Formula; System; Functional; Remark; Lattice constant a [Å]; Thickness measured from the bottom atomic plane to the top atomic plane [Å]; Electric potential of the vacuum above relative to the vacuum below [V]
AgAlP2Se6 (monolayer, CuInP2S6-type); polarization up, relaxed from polar initial positions; r²SCAN; "not checked against measurements; it has no polar well"; 6.373; 3.40; 0.001